orthorhombic Sr4O2TeSe (Amm2) / r2SCAN+D4 (remark: doubtful: it includes the strain energy of another functional's geometry) / E_f: -2.51 eV per atom